First-principles data

When CuMnIrO6 (C2/c) is calculated with r²SCAN+U, the stiffness coefficient c46 is 28.7 GPa. We ran r²SCAN+rVV10 on CaO3Sn2 (Pnma, No. 62) and found that its stiffness coefficient c44 is 6.7 GPa, its stiffness coefficient c55 is 33.2 GPa and its stiffness coefficient c66 is 13.3 GPa.